DFT results

We ran rev-vdW-DF2 on TiSb2Rh9 (P-3m1) (remark: doubtful: it includes the strain energy of another functional's geometry) and found that its formation energy is -0.2 eV/atom.

When Al$_{2}$Ga$_{2}$N$_{2}$AsSb (Pmm2, no. 25) is calculated with PET-MAD-S 1.6 (machine-learned potential), the formation energy is -0.4 eV/atom.

We ran LDA on RhAuSn$_{2}$ intermetallic (P$\bar{3}$m1, no. 164) and found that its formation energy is -0.4 eV/atom.

When BiAsSeTe$_{2}$ (R$\bar{3}$m, no. 166) is calculated with HSE06 (remark: doubtful: it includes the strain energy of another functional's geometry), the formation energy is -0.1 eV/atom.